DFT results

Within DFT (r2SCAN), cubic CoMn (210) (Pm-3m) is found to have a specific surface energy of 2.39 J/m2.
Within DFT (r2SCAN), delafossite AlAgO2 (01-12) (R-3m) is found to have a specific surface energy of 0.99 J/m2.
monoclinic SiTe2O8 (110) (P21) was studied in DFT (r2SCAN) (remark: may be polar), where its specific surface energy equals 1.16 J/m2.
cubic V6Mg4N12Te (111) (I-43m) was studied in DFT (r2SCAN) (remark: may be polar), where its specific surface energy equals 1.56 J/m2.
The (111) surface of Ca6Sn2NCl (Fm-3m) was studied in DFT (r2SCAN), where its specific surface energy equals 0.64 J/m2.
Within r²SCAN+rVV10, monoclinic Al4AgK3O8 (201) (P21) (remark: may be polar) is found to have a specific surface energy of 1.18 J/m2.
orthorhombic IrAlMgS4 (110) (Imma) was studied in DFT (r2SCAN) (remark: may be polar), where its specific surface energy equals 1.01 J/m2.
Within DFT (r2SCAN), monoclinic GaAsO4 (001) (P21/c) is found to have a specific surface energy of 0.94 J/m2.
Within r²SCAN+rVV10, hexagonal Ti4GeN3 (10-10) (P63/mmc) is found to have a specific surface energy of 2.07 J/m2.
Within DFT (r2SCAN), tetragonal InGeTaO6 (100) (P42nm) is found to have a specific surface energy of 1.15 J/m2.
The (100) surface of Ag2SiSeS2 (Cmc21) was studied in r²SCAN+rVV10, where its specific surface energy equals 0.29 J/m2.
Within DFT (r2SCAN), the (201) surface of Nb3VO8 (P-4m2) is found to have a specific surface energy of 1.02 J/m2.